With PBEsol, we obtain for monoclinic MgAsTe2Br [C2/m] (remark: doubtful) a hole effective mass m_h* harmonically averaged over directions of 0.359 m0.